Simulation summary

ScAl$_3$ in Pm$\bar{3}$m, No. 221, L1_2 structure, equibiaxial tension in the (110) plane with equal in-plane strains, free along the normal by DFT (r2SCAN) → strain energy E$_s$ at biaxial strain ε = 0.8% 1.5 meV per atom, strain energy E$_s$ at biaxial strain ε = 2% 9.4 meV per atom, strain energy E$_s$ at biaxial strain ε = 4% 35.0 meV per atom, strain energy E$_s$ at biaxial strain ε = 6% 74.3 meV per atom, strain energy E$_s$ at biaxial strain ε = 8% 124.9 meV per atom, strain energy E$_s$ at biaxial strain ε = 10% 183.8 meV per atom